Relaxed structures from a DFT study of the etch step (*O)3Si(OCH3) + HF(g) → (*O)3SiF + CH3OH(g) (HF replacing OCH3) on α-cristobalite SiO2(101) with 4.9 OCH3 per nm²

They can include metastable forms, forms that only their symmetry keeps from distorting, and reference structures, such as a clean host or a free molecule. Many lattices were held, and may come from another functional. Learned potentials proposed many of the starting structures, and made any amorphous part.

A slab (8 C, 1 F, 33 H, 64 O and 32 Si atoms), relaxed in r2SCAN+rVV10 with the first 40 atoms held:
138
Lattice="12.8567 0 0 -2.0524 12.6918 0 0 0 25" pbc="T T F"
H 7.08 2.814 6
H 3.353 5.987 6
H -0.375 9.16 6
H 8.755 12.333 6
H 1.73 0.184 6.474
H 10.859 3.357 6.474
H 7.132 6.53 6.474
H 3.405 9.703 6.474
O 5.86 1.102 7.332
O 2.133 4.275 7.332
O 11.262 7.448 7.332
O 7.535 10.621 7.332
Si 6.589 2.542 7.355
Si 2.862 5.715 7.355
Si -0.866 8.888 7.355
Si 8.264 12.061 7.355
Si 2.254 0.295 7.843
O 9.267 0.518 7.774
Si 11.383 3.467 7.843
O 5.539 3.691 7.774
Si 7.656 6.64 7.843
O 1.812 6.864 7.774
Si 3.929 9.813 7.843
O 10.941 10.037 7.774
O 0 2.816 7.898
O 9.129 5.989 7.898
O 5.402 9.162 7.898
O 1.675 12.335 7.898
Si 5.232 0.017 8.345
O 2.383 1.84 8.29
Si 1.505 3.19 8.345
O 11.512 5.013 8.29
Si 10.634 6.363 8.345
O 7.785 8.186 8.29
Si 6.907 9.536 8.345
O 4.058 11.358 8.29
O 7.806 2.577 8.414
O 4.078 5.75 8.414
O 0.351 8.923 8.414
O 9.481 12.096 8.414
Si 9.106 1.72 8.842
Si 5.376 4.89 8.845
Si 1.65 8.064 8.846
Si 10.779 11.237 8.843
O 10.408 2.676 8.868
O 6.679 5.848 8.868
O 2.953 9.022 8.868
O -0.773 12.192 8.869
O 5.266 0.652 9.834
O 1.536 3.836 9.824
O 10.668 6.996 9.832
O 6.921 10.173 9.834
O 8.919 1.112 10.324
O 5.175 4.273 10.322
O 1.456 7.466 10.331
O 10.573 10.631 10.324
Si 4.721 0.388 11.33
O 0.249 2.126 11.307
Si 0.987 3.563 11.316
O 9.343 5.31 11.316
Si 10.113 6.729 11.324
O 5.642 8.468 11.339
Si 6.395 9.895 11.333
O 1.946 11.636 11.334
O -0.056 4.716 11.739
O 9.087 7.901 11.742
Si 9.561 1.287 11.798
O 3.678 1.537 11.759
Si 5.808 4.424 11.803
Si 2.078 7.614 11.817
Si -1.642 10.786 11.799
O 5.354 11.045 11.791
O 11.026 0.619 11.88
O 7.277 3.756 11.866
O 3.551 6.954 11.886
O -0.174 10.116 11.854
O 9.693 2.842 12.204
O 5.956 5.983 12.2
O 2.216 9.168 12.245
O -1.485 12.342 12.207
Si 12.54 1 12.314
Si 8.78 4.173 12.312
Si 5.066 7.325 12.322
Si 1.328 10.516 12.313
O 5.952 0.447 12.384
O 2.216 3.62 12.36
O 11.331 6.77 12.385
O 7.629 9.962 12.372
O 8.578 0.519 12.826
Si 3.492 2.751 12.823
O 4.829 3.67 12.843
Si -0.231 5.911 12.821
O 1.095 6.845 12.84
Si 8.915 9.098 12.82
O 10.244 10.029 12.846
Si 5.2 12.292 12.804
O -0.225 1.586 13.82
O 8.838 4.763 13.817
O 5.153 7.886 13.839
O 1.36 11.139 13.809
O 3.165 2.235 14.315
O -0.51 5.373 14.318
O 8.618 8.574 14.318
O 4.955 11.812 14.353
H 5.843 9.933 14.55
H 0.676 3.698 14.684
H 9.708 6.842 14.715
H 1.09 0.34 14.842
H 4.343 0.58 14.78
H 6.368 6.553 14.876
H -0.079 10.087 14.889
C 0.977 10.377 14.949
H 6.917 11.32 14.906
C 0.106 0.803 14.964
H 8.152 3.149 14.971
H 9.912 3.449 15.017
C 8.926 3.922 14.971
C 5.398 7.049 14.968
H 1.591 9.474 15.041
C 5.901 10.925 14.997
H 12.21 0.026 15.139
C 0.481 4.693 15.091
H 1.418 5.261 15.114
H 4.612 6.293 15.075
C 9.581 7.858 15.096
H 10.55 8.369 15.088
C 4.128 1.586 15.151
H 5.055 2.16 15.205
H 6.964 0.343 15.394
H 0.133 1.473 15.825
H 1.124 11 15.833
H 8.791 4.556 15.85
H 5.402 7.685 15.856
F 7.051 1.022 16.061
H 0.096 4.6 16.108
H 9.21 7.818 16.122
H 5.624 10.879 16.051
H 3.7 1.515 16.153

A slab (8 C, 1 F, 33 H, 64 O and 32 Si atoms), relaxed in r2SCAN+rVV10 with the first 40 atoms held:
138
Lattice="12.8567 0 0 -2.0524 12.6918 0 0 0 25" pbc="T T F"
H 7.08 2.814 6
H 3.353 5.987 6
H -0.375 9.16 6
H 8.755 12.333 6
H 1.73 0.184 6.474
H 10.859 3.357 6.474
H 7.132 6.53 6.474
H 3.405 9.703 6.474
O 5.86 1.102 7.332
O 2.133 4.275 7.332
O 11.262 7.448 7.332
O 7.535 10.621 7.332
Si 6.589 2.542 7.355
Si 2.862 5.715 7.355
Si -0.866 8.888 7.355
Si 8.264 12.061 7.355
Si 2.254 0.295 7.843
O 9.267 0.518 7.774
Si 11.383 3.467 7.843
O 5.539 3.691 7.774
Si 7.656 6.64 7.843
O 1.812 6.864 7.774
Si 3.929 9.813 7.843
O 10.941 10.037 7.774
O 0 2.816 7.898
O 9.129 5.989 7.898
O 5.402 9.162 7.898
O 1.675 12.335 7.898
Si 5.232 0.017 8.345
O 2.383 1.84 8.29
Si 1.505 3.19 8.345
O 11.512 5.013 8.29
Si 10.634 6.363 8.345
O 7.785 8.186 8.29
Si 6.907 9.536 8.345
O 4.058 11.358 8.29
O 7.806 2.577 8.414
O 4.078 5.75 8.414
O 0.351 8.923 8.414
O 9.481 12.096 8.414
Si 9.105 1.72 8.843
Si 5.376 4.891 8.843
Si 1.651 8.065 8.849
Si 10.778 11.239 8.842
O 10.408 2.675 8.868
O 6.68 5.847 8.868
O 2.954 9.022 8.867
O -0.772 12.191 8.869
O 5.259 0.646 9.836
O 1.539 3.834 9.826
O 10.667 7 9.829
O 6.934 10.16 9.838
O 8.913 1.116 10.328
O 5.174 4.273 10.319
O 1.467 7.477 10.34
O 10.555 10.644 10.324
Si 4.707 0.388 11.33
O 0.217 2.129 11.279
Si 0.967 3.562 11.311
O 9.299 5.328 11.29
Si 10.088 6.74 11.313
O 5.6 8.485 11.34
Si 6.379 9.9 11.33
O 1.94 11.634 11.357
O 3.667 1.546 11.743
O -0.072 4.721 11.726
O 9.073 7.925 11.717
O 5.353 11.085 11.732
Si 9.541 1.302 11.807
Si 5.791 4.437 11.803
Si 2.052 7.634 11.841
Si -1.67 10.804 11.801
O 11.001 0.627 11.906
O 7.258 3.768 11.895
O 3.527 6.982 11.95
O -0.204 10.128 11.851
O 9.681 2.863 12.194
O 5.941 6 12.187
O -1.51 12.357 12.22
Si 12.52 1.02 12.312
Si 8.768 4.193 12.304
Si 5.054 7.34 12.34
O 2.181 9.186 12.273
Si 1.288 10.532 12.338
O 5.936 0.455 12.385
O 2.181 3.597 12.377
O 11.292 6.752 12.388
O 7.588 9.949 12.398
O 8.546 0.556 12.843
Si 3.479 2.749 12.816
O 4.802 3.687 12.835
Si -0.258 5.908 12.818
O 1.053 6.855 12.838
Si 8.895 9.102 12.82
O 10.21 10.052 12.843
Si 5.195 12.3 12.775
O -0.229 1.65 13.799
O 8.858 4.791 13.807
O 1.267 11.172 13.826
O 5.177 7.884 13.866
F 4.987 11.732 14.234
O 3.197 2.215 14.314
O -0.538 5.358 14.31
O 8.636 8.541 14.309
H 6.624 6.565 14.598
H 9.812 6.873 14.722
H -0.545 10.546 14.65
H 4.28 0.516 14.829
H 0.846 3.861 14.755
H 3.62 8.499 14.816
H 1.079 0.463 14.89
H 10.158 3.58 14.886
C 0.523 10.577 14.894
C 0.077 0.894 14.968
H 5.157 2.059 15.02
H 8.426 3.166 15.047
C 9.145 3.987 14.951
C 5.78 7.16 14.951
H 12.201 0.094 15.127
C 4.183 1.567 15.117
C 9.629 7.883 15.095
H 10.571 8.442 15.089
H 0.892 9.568 15.106
C 0.482 4.813 15.151
H 1.317 5.513 15.251
H 5.032 6.518 15.425
O 3.017 8.584 15.571
H 6.141 7.895 15.67
H 0.049 1.577 15.819
H 9.071 4.629 15.831
H 3.257 10.653 15.779
H 0.663 11.201 15.779
H 0.038 4.647 16.135
H 9.254 7.831 16.12
H 3.857 1.633 16.157
C 3.439 9.715 16.318
H 4.506 9.668 16.569
H 2.866 9.723 17.248

A slab (8 C, 1 F, 33 H, 64 O and 32 Si atoms), relaxed in r2SCAN+rVV10 with the first 40 atoms held:
138
Lattice="12.8567 0 0 -2.0524 12.6918 0 0 0 25" pbc="T T F"
H 7.08 2.814 6
H 3.353 5.987 6
H -0.375 9.16 6
H 8.755 12.333 6
H 1.73 0.184 6.474
H 10.859 3.357 6.474
H 7.132 6.53 6.474
H 3.405 9.703 6.474
O 5.86 1.102 7.332
O 2.133 4.275 7.332
O 11.262 7.448 7.332
O 7.535 10.621 7.332
Si 6.589 2.542 7.355
Si 2.862 5.715 7.355
Si -0.866 8.888 7.355
Si 8.264 12.061 7.355
Si 2.254 0.295 7.843
O 9.267 0.518 7.774
Si 11.383 3.467 7.843
O 5.539 3.691 7.774
Si 7.656 6.64 7.843
O 1.812 6.864 7.774
Si 3.929 9.813 7.843
O 10.941 10.037 7.774
O 0 2.816 7.898
O 9.129 5.989 7.898
O 5.402 9.162 7.898
O 1.675 12.335 7.898
Si 5.232 0.017 8.345
O 2.383 1.84 8.29
Si 1.505 3.19 8.345
O 11.512 5.013 8.29
Si 10.634 6.363 8.345
O 7.785 8.186 8.29
Si 6.907 9.536 8.345
O 4.058 11.358 8.29
O 7.806 2.577 8.414
O 4.078 5.75 8.414
O 0.351 8.923 8.414
O 9.481 12.096 8.414
Si 9.105 1.719 8.841
Si 5.378 4.892 8.85
Si 1.648 8.065 8.844
Si 10.776 11.237 8.841
O 10.408 2.674 8.867
O 6.681 5.848 8.866
O 2.954 9.019 8.869
O -0.773 12.19 8.869
O 5.27 0.635 9.845
O 1.535 3.827 9.829
O 10.667 6.998 9.832
O 6.947 10.179 9.827
O 8.907 1.102 10.319
O 5.194 4.306 10.342
O 1.433 7.465 10.325
O 10.548 10.629 10.317
Si 4.716 0.35 11.335
O 0.236 2.103 11.294
Si 0.98 3.538 11.316
O 9.355 5.29 11.301
Si 10.115 6.717 11.322
O 5.693 8.425 11.28
Si 6.406 9.873 11.314
O 1.931 11.604 11.317
O -0.063 4.688 11.747
O 5.35 11.018 11.744
Si 9.541 1.262 11.796
O 3.682 1.507 11.768
Si 5.796 4.454 11.839
Si 2.058 7.606 11.808
O 9.084 7.879 11.755
O -0.198 10.092 11.815
Si -1.661 10.772 11.788
O 11.009 0.597 11.877
O 7.271 3.802 11.928
O 3.535 6.958 11.854
O 9.67 2.816 12.208
O -1.499 12.325 12.208
Si 12.524 0.982 12.306
Si 8.797 4.173 12.323
O 5.905 6.001 12.292
Si 5.036 7.365 12.308
O 2.184 9.153 12.258
Si 1.292 10.501 12.302
O 5.926 0.367 12.417
O 2.205 3.581 12.367
O 11.334 6.753 12.382
O 7.621 9.942 12.376
O 8.557 0.486 12.816
Si 3.491 2.723 12.827
O 4.817 3.653 12.842
Si -0.235 5.888 12.823
O 1.096 6.815 12.836
Si 8.908 9.08 12.828
O 10.234 10.016 12.841
Si 5.197 12.229 12.803
O -0.251 1.574 13.811
O 8.942 4.768 13.821
O 5.051 8.093 13.752
O 1.275 11.133 13.793
O 3.182 2.217 14.328
O -0.516 5.359 14.322
O 8.622 8.57 14.33
O 5.009 11.683 14.334
H 3.336 7.282 14.628
H 0.689 3.696 14.694
H 9.774 6.87 14.696
H 6.245 10.05 14.746
H -0.426 10.325 14.684
H 4.195 0.464 14.803
H 10.108 3.37 14.83
H 7.039 11.648 14.837
H 1.166 0.511 14.896
C 0.111 0.792 14.949
C 4.333 7.65 14.898
C 0.646 10.45 14.879
C 9.208 3.976 14.976
H 1.103 9.467 15.039
C 6.122 11.092 15.047
H 10.3 12.58 15.021
C 4.124 1.503 15.133
H 5.113 1.972 15.091
C 0.469 4.683 15.108
C 9.581 7.86 15.117
H 8.358 3.324 15.208
H 1.395 5.266 15.159
H 10.525 8.415 15.177
H 3.79 11.421 15.348
H 4.883 6.851 15.405
H 4.219 8.5 15.574
H -0.053 1.405 15.837
H 9.371 4.659 15.811
H 0.793 11.048 15.776
H 0.063 4.572 16.115
H 9.167 7.754 16.121
F 3.27 11.211 16.12
H 5.887 11.153 16.109
H 3.764 1.527 16.163

A slab (8 C, 1 F, 33 H, 64 O and 32 Si atoms), relaxed in r2SCAN+rVV10 with the first 40 atoms held:
138
Lattice="12.8567 0 0 -2.0524 12.6918 0 0 0 25" pbc="T T F"
H 7.08 2.814 6
H 3.353 5.987 6
H -0.375 9.16 6
H 8.755 12.333 6
H 1.73 0.184 6.474
H 10.859 3.357 6.474
H 7.132 6.53 6.474
H 3.405 9.703 6.474
O 5.86 1.102 7.332
O 2.133 4.275 7.332
O 11.262 7.448 7.332
O 7.535 10.621 7.332
Si 6.589 2.542 7.355
Si 2.862 5.715 7.355
Si -0.866 8.888 7.355
Si 8.264 12.061 7.355
Si 2.254 0.295 7.843
O 9.267 0.518 7.774
Si 11.383 3.467 7.843
O 5.539 3.691 7.774
Si 7.656 6.64 7.843
O 1.812 6.864 7.774
Si 3.929 9.813 7.843
O 10.941 10.037 7.774
O 0 2.816 7.898
O 9.129 5.989 7.898
O 5.402 9.162 7.898
O 1.675 12.335 7.898
Si 5.232 0.017 8.345
O 2.383 1.84 8.29
Si 1.505 3.19 8.345
O 11.512 5.013 8.29
Si 10.634 6.363 8.345
O 7.785 8.186 8.29
Si 6.907 9.536 8.345
O 4.058 11.358 8.29
O 7.806 2.577 8.414
O 4.078 5.75 8.414
O 0.351 8.923 8.414
O 9.481 12.096 8.414
Si 9.106 1.72 8.839
Si 5.376 4.89 8.843
Si 1.651 8.065 8.848
Si 10.776 11.238 8.841
O 10.408 2.676 8.866
O 6.678 5.848 8.867
O 2.954 9.023 8.868
O -0.773 12.189 8.869
O 5.273 0.639 9.841
O 1.541 3.833 9.827
O 10.677 7.003 9.827
O 6.918 10.164 9.841
O 8.919 1.106 10.317
O 5.177 4.26 10.314
O 1.469 7.473 10.339
O 10.543 10.635 10.319
Si 4.733 0.36 11.336
O 0.261 2.105 11.29
Si 0.998 3.544 11.319
O 9.339 5.315 11.294
Si 10.117 6.73 11.314
O 5.638 8.462 11.346
Si 6.4 9.885 11.346
O 1.951 11.609 11.327
O 9.094 7.902 11.731
Si 9.569 1.297 11.784
O 3.69 1.509 11.768
Si 5.821 4.408 11.79
O -0.047 4.69 11.756
Si 2.078 7.611 11.832
O -0.195 10.097 11.798
Si -1.661 10.778 11.787
O 5.365 11.038 11.817
O 11.026 0.608 11.862
O 7.291 3.744 11.851
O 3.555 6.965 11.914
O 9.724 2.855 12.167
O 5.965 5.968 12.18
O -1.492 12.327 12.214
Si 12.538 0.991 12.302
Si 8.793 4.172 12.292
Si 5.082 7.31 12.331
O 2.189 9.164 12.284
Si 1.289 10.507 12.293
O 5.949 0.394 12.406
O 2.225 3.585 12.369
O 11.336 6.756 12.373
O 7.628 9.942 12.391
O 8.572 0.571 12.821
Si 3.512 2.728 12.826
O 4.845 3.652 12.83
Si -0.233 5.896 12.825
O 1.096 6.826 12.843
Si 8.919 9.081 12.828
O 10.245 10.019 12.848
Si 5.239 12.291 12.827
O -0.238 1.602 13.797
O 8.859 4.758 13.797
O 1.242 11.156 13.783
O 5.198 7.844 13.854
O 3.221 2.221 14.331
O -0.53 5.38 14.325
O 8.649 8.527 14.318
O 5.168 11.854 14.4
H 4.574 9.861 14.495
H 0.645 3.703 14.721
H 9.768 6.812 14.703
H -0.453 10.424 14.746
H 4.331 0.536 14.83
H 6.637 6.656 14.777
H 3.289 11.061 14.825
H 9.901 3.349 14.921
C 0.633 10.476 14.877
H 1.053 0.517 15.002
C 0.002 0.819 14.964
H 8.124 3.228 15.028
C 8.968 3.92 14.953
C 5.635 7.051 14.959
H 1.029 9.459 14.985
C 4.343 10.819 14.963
H 10.167 12.621 14.989
C 4.205 1.577 15.144
H 5.171 2.088 15.09
C 0.437 4.697 15.125
H 4.942 6.224 15.145
C 9.627 7.825 15.087
H 10.588 8.35 15.075
H 1.372 5.266 15.18
H 7.399 0.355 15.453
H -0.226 1.44 15.832
H 8.976 4.57 15.83
H 5.661 7.702 15.835
H 0.852 11.041 15.786
H 4.576 10.773 16.028
F 7.409 1.056 16.102
H 0.02 4.601 16.129
H 9.262 7.778 16.115
H 3.851 1.604 16.176

A slab (8 C, 1 F, 33 H, 64 O and 32 Si atoms), relaxed in r2SCAN+rVV10 with the first 40 atoms held:
138
Lattice="12.8567 0 0 -2.0524 12.6918 0 0 0 25" pbc="T T F"
H 7.08 2.814 6
H 3.353 5.987 6
H -0.375 9.16 6
H 8.755 12.333 6
H 1.73 0.184 6.474
H 10.859 3.357 6.474
H 7.132 6.53 6.474
H 3.405 9.703 6.474
O 5.86 1.102 7.332
O 2.133 4.275 7.332
O 11.262 7.448 7.332
O 7.535 10.621 7.332
Si 6.589 2.542 7.355
Si 2.862 5.715 7.355
Si -0.866 8.888 7.355
Si 8.264 12.061 7.355
Si 2.254 0.295 7.843
O 9.267 0.518 7.774
Si 11.383 3.467 7.843
O 5.539 3.691 7.774
Si 7.656 6.64 7.843
O 1.812 6.864 7.774
Si 3.929 9.813 7.843
O 10.941 10.037 7.774
O 0 2.816 7.898
O 9.129 5.989 7.898
O 5.402 9.162 7.898
O 1.675 12.335 7.898
Si 5.232 0.017 8.345
O 2.383 1.84 8.29
Si 1.505 3.19 8.345
O 11.512 5.013 8.29
Si 10.634 6.363 8.345
O 7.785 8.186 8.29
Si 6.907 9.536 8.345
O 4.058 11.358 8.29
O 7.806 2.577 8.414
O 4.078 5.75 8.414
O 0.351 8.923 8.414
O 9.481 12.096 8.414
Si 9.103 1.719 8.84
Si 5.377 4.892 8.847
Si 1.65 8.065 8.849
Si 10.777 11.238 8.842
O 10.409 2.672 8.869
O 6.681 5.847 8.867
O 2.955 9.019 8.867
O -0.773 12.191 8.869
O 5.276 0.642 9.84
O 1.538 3.818 9.834
O 10.663 6.994 9.834
O 6.955 10.174 9.828
O 8.884 1.111 10.318
O 5.18 4.291 10.331
O 1.448 7.479 10.339
O 10.55 10.641 10.323
Si 4.705 0.336 11.32
O 0.238 2.091 11.295
Si 0.982 3.528 11.321
O 9.347 5.276 11.29
Si 10.104 6.706 11.32
O 5.651 8.431 11.26
Si 6.39 9.866 11.305
O 1.932 11.583 11.265
O -0.059 4.681 11.747
O 5.342 11.024 11.719
Si 9.51 1.26 11.797
O 3.669 1.491 11.755
Si 5.785 4.438 11.824
Si 2.049 7.624 11.835
O 9.067 7.862 11.753
Si -1.686 10.783 11.806
O 10.975 0.585 11.864
O 7.26 3.784 11.909
O 3.525 6.975 11.906
O -0.218 10.118 11.858
O 9.654 2.809 12.227
Si 12.482 0.994 12.3
Si 8.779 4.168 12.316
O 5.902 5.988 12.261
Si 5.046 7.36 12.307
O 2.16 9.172 12.287
Si 1.283 10.529 12.305
O -1.548 12.33 12.254
O 5.903 0.348 12.416
O 2.195 3.55 12.387
O 11.318 6.734 12.385
O 7.59 9.915 12.384
O 8.529 0.486 12.825
Si 3.492 2.697 12.826
O 4.811 3.639 12.833
Si -0.242 5.88 12.824
O 1.077 6.82 12.842
Si 8.886 9.061 12.829
O 10.203 10.007 12.839
Si 5.178 12.214 12.797
O 1.299 11.263 13.745
O 12.519 1.644 13.785
O 8.897 4.78 13.81
O 5.158 8.053 13.764
O 3.222 2.176 14.331
O -0.527 5.341 14.32
O 8.613 8.548 14.334
O 4.988 11.639 14.316
H -0.484 10.524 14.547
H 0.686 3.691 14.719
H 9.814 6.894 14.742
H 4.42 0.538 14.796
H 6.312 10.092 14.775
H 10.987 0.855 14.948
C 12.081 0.937 14.938
H 10.129 3.518 14.907
C 0.496 10.898 14.865
H 7.001 11.737 14.875
C 9.142 3.989 14.968
H 3.805 7.076 15.009
C 4.865 7.351 14.97
H 3.801 10.72 15.026
H 10.461 12.623 14.978
C 4.222 1.557 15.14
H 5.154 2.132 15.121
H 8.375 3.215 15.09
C 0.46 4.684 15.117
H 5.483 6.45 15.05
C 9.602 7.893 15.131
C 6.115 11.126 15.064
H 1.382 5.274 15.161
H 10.531 8.473 15.158
H 1.009 10.14 15.459
H 0.349 11.794 15.472
F 3.365 10.156 15.653
H 12.402 1.498 15.818
H 9.117 4.652 15.835
H 5.078 8.019 15.804
H 0.054 4.587 16.126
H 9.204 7.811 16.144
H 5.847 11.175 16.119
H 3.846 1.526 16.164

A slab (8 C, 1 F, 33 H, 64 O and 32 Si atoms), relaxed in r2SCAN+rVV10 with the first 40 atoms held:
138
Lattice="12.8567 0 0 -2.0524 12.6918 0 0 0 25" pbc="T T F"
H 7.08 2.814 6
H 3.353 5.987 6
H -0.375 9.16 6
H 8.755 12.333 6
H 1.73 0.184 6.474
H 10.859 3.357 6.474
H 7.132 6.53 6.474
H 3.405 9.703 6.474
O 5.86 1.102 7.332
O 2.133 4.275 7.332
O 11.262 7.448 7.332
O 7.535 10.621 7.332
Si 6.589 2.542 7.355
Si 2.862 5.715 7.355
Si -0.866 8.888 7.355
Si 8.264 12.061 7.355
Si 2.254 0.295 7.843
O 9.267 0.518 7.774
Si 11.383 3.467 7.843
O 5.539 3.691 7.774
Si 7.656 6.64 7.843
O 1.812 6.864 7.774
Si 3.929 9.813 7.843
O 10.941 10.037 7.774
O 0 2.816 7.898
O 9.129 5.989 7.898
O 5.402 9.162 7.898
O 1.675 12.335 7.898
Si 5.232 0.017 8.345
O 2.383 1.84 8.29
Si 1.505 3.19 8.345
O 11.512 5.013 8.29
Si 10.634 6.363 8.345
O 7.785 8.186 8.29
Si 6.907 9.536 8.345
O 4.058 11.358 8.29
O 7.806 2.577 8.414
O 4.078 5.75 8.414
O 0.351 8.923 8.414
O 9.481 12.096 8.414
Si 9.105 1.72 8.841
Si 5.376 4.89 8.845
Si 1.651 8.064 8.847
Si 10.778 11.238 8.843
O 10.408 2.676 8.867
O 6.679 5.848 8.868
O 2.953 9.023 8.868
O -0.773 12.192 8.869
O 5.268 0.649 9.835
O 1.534 3.838 9.824
O 10.667 6.996 9.832
O 6.922 10.173 9.834
O 8.914 1.111 10.322
O 5.175 4.272 10.321
O 1.466 7.465 10.333
O 10.569 10.632 10.324
Si 4.726 0.388 11.333
O 0.251 2.124 11.304
Si 0.986 3.563 11.315
O 9.346 5.308 11.318
Si 10.114 6.729 11.324
O 5.642 8.466 11.337
Si 6.395 9.894 11.333
O 1.956 11.633 11.342
O -0.059 4.713 11.742
O 9.086 7.899 11.742
Si 9.561 1.284 11.793
O 3.681 1.537 11.756
Si 5.81 4.421 11.801
Si 2.082 7.615 11.822
O -0.174 10.118 11.844
Si -1.644 10.786 11.797
O 5.355 11.044 11.793
O 11.026 0.613 11.864
O 7.278 3.752 11.863
O 3.555 6.959 11.904
O 9.695 2.839 12.201
O 5.961 5.98 12.198
O -1.489 12.34 12.212
Si 12.536 0.999 12.307
Si 8.781 4.169 12.311
Si 5.075 7.324 12.327
O 2.212 9.168 12.252
Si 1.324 10.517 12.316
O 5.956 0.449 12.388
O 2.215 3.618 12.36
O 11.333 6.771 12.384
O 7.629 9.96 12.373
O 8.584 0.517 12.827
Si 3.493 2.75 12.821
O 4.829 3.67 12.841
Si -0.232 5.911 12.823
O 1.096 6.842 12.84
Si 8.916 9.096 12.82
O 10.246 10.026 12.844
Si 5.204 12.291 12.806
O -0.245 1.591 13.812
O 8.836 4.76 13.815
O 5.184 7.887 13.842
O 1.337 11.139 13.813
O 3.17 2.234 14.314
O -0.511 5.382 14.322
O 8.619 8.571 14.319
O 4.962 11.811 14.356
H 5.879 9.946 14.554
H 0.645 3.695 14.724
H 9.71 6.836 14.704
H 4.349 0.583 14.792
H 6.45 6.553 14.819
H -0.25 10.262 14.838
C 0.832 10.411 14.929
H 6.923 11.349 14.935
H 1.059 0.45 14.954
C 0.02 0.793 14.963
H 8.028 3.235 15.009
H 9.81 3.345 14.988
C 8.88 3.922 14.974
C 5.5 7.074 14.972
H 1.321 9.434 15.018
C 5.913 10.936 15.008
H 10.154 12.619 15.01
C 4.146 1.598 15.146
C 0.478 4.706 15.102
H 1.427 5.253 15.091
C 9.577 7.847 15.096
H 10.545 8.36 15.101
H 5.077 2.168 15.17
H 4.708 6.341 15.161
H 6.97 0.351 15.389
H -0.145 1.417 15.843
H 5.59 7.734 15.836
H 1.037 10.994 15.829
H 8.85 4.572 15.85
F 7.063 1.036 16.048
H 0.108 4.655 16.127
H 9.198 7.796 16.118
H 5.621 10.877 16.057
H 3.738 1.551 16.157

A slab (7 C, 1 F, 29 H, 63 O and 32 Si atoms), relaxed in r2SCAN+rVV10 with the first 40 atoms held:
132
Lattice="12.8567 0 0 -2.0524 12.6918 0 0 0 25" pbc="T T F"
H 7.08 2.814 6
H 3.353 5.987 6
H -0.375 9.16 6
H 8.755 12.333 6
H 1.73 0.184 6.474
H 10.859 3.357 6.474
H 7.132 6.53 6.474
H 3.405 9.703 6.474
O 5.86 1.102 7.332
O 2.133 4.275 7.332
O 11.262 7.448 7.332
O 7.535 10.621 7.332
Si 6.589 2.542 7.355
Si 2.862 5.715 7.355
Si -0.866 8.888 7.355
Si 8.264 12.061 7.355
Si 2.254 0.295 7.843
O 9.267 0.518 7.774
Si 11.383 3.467 7.843
O 5.539 3.691 7.774
Si 7.656 6.64 7.843
O 1.812 6.864 7.774
Si 3.929 9.813 7.843
O 10.941 10.037 7.774
O 0 2.816 7.898
O 9.129 5.989 7.898
O 5.402 9.162 7.898
O 1.675 12.335 7.898
Si 5.232 0.017 8.345
O 2.383 1.84 8.29
Si 1.505 3.19 8.345
O 11.512 5.013 8.29
Si 10.634 6.363 8.345
O 7.785 8.186 8.29
Si 6.907 9.536 8.345
O 4.058 11.358 8.29
O 7.806 2.577 8.414
O 4.078 5.75 8.414
O 0.351 8.923 8.414
O 9.481 12.096 8.414
Si 9.105 1.719 8.844
Si 5.377 4.892 8.845
Si 1.65 8.065 8.846
Si 10.779 11.237 8.843
O 10.408 2.675 8.868
O 6.681 5.847 8.867
O 2.953 9.022 8.867
O -0.774 12.193 8.868
O 5.262 0.656 9.831
O 1.533 3.824 9.832
O 10.667 7 9.83
O 6.933 10.173 9.832
O 8.909 1.116 10.328
O 5.18 4.289 10.328
O 1.457 7.466 10.331
O 10.571 10.632 10.323
Si 4.687 0.398 11.314
O 0.189 2.149 11.313
Si 0.959 3.57 11.318
O 9.313 5.327 11.302
Si 10.089 6.745 11.315
O 5.593 8.481 11.293
Si 6.367 9.898 11.318
O 1.877 11.662 11.304
O 3.662 1.569 11.729
O -0.064 4.747 11.723
O 9.068 7.926 11.715
O 5.334 11.075 11.729
Si 9.521 1.296 11.814
Si 5.787 4.46 11.818
Si 2.059 7.636 11.823
Si -1.675 10.802 11.809
O 10.982 0.622 11.924
O 7.253 3.791 11.92
O 3.526 6.975 11.931
O -0.209 10.129 11.898
O 9.664 2.855 12.207
O 5.932 6.018 12.217
O 2.194 9.197 12.226
O -1.519 12.362 12.201
Si 12.502 1.015 12.324
Si 8.77 4.198 12.319
Si 5.047 7.367 12.331
Si 1.302 10.541 12.309
O 5.904 0.431 12.383
O 2.171 3.605 12.388
O 11.297 6.777 12.388
O 7.573 9.946 12.389
O 8.514 0.549 12.838
Si 3.475 2.76 12.816
O 4.792 3.705 12.841
Si -0.254 5.932 12.815
O 1.06 6.882 12.843
Si 8.879 9.103 12.816
O 10.192 10.057 12.844
Si 5.168 12.285 12.776
O -0.236 1.602 13.829
O 8.885 4.799 13.818
O 5.17 7.988 13.815
O 1.387 11.173 13.8
F 4.957 11.724 14.236
O 3.2 2.212 14.311
O -0.531 5.381 14.307
O 8.615 8.541 14.305
H 4.396 0.564 14.744
H 0.658 3.728 14.747
H 9.835 6.908 14.73
H 6.425 6.641 14.788
H 1.022 0.307 14.859
H 10.113 3.49 14.869
C 0.045 0.787 14.966
C 9.148 3.998 14.967
C 5.559 7.28 14.986
H 1.933 9.573 15.014
H 0.189 9.965 15.006
C 1.201 10.386 14.973
H 12.13 0.022 15.104
C 4.2 1.576 15.107
H 5.132 2.152 15.099
H 8.359 3.253 15.118
C 0.468 4.743 15.105
H 1.404 5.311 15.091
C 9.615 7.911 15.103
H 10.538 8.501 15.113
H 4.73 6.666 15.357
H 5.83 8.018 15.742
H 0.062 1.438 15.842
H 9.181 4.662 15.832
H 1.342 11.038 15.837
H 3.823 1.528 16.131
H 0.092 4.702 16.13
H 9.227 7.844 16.121
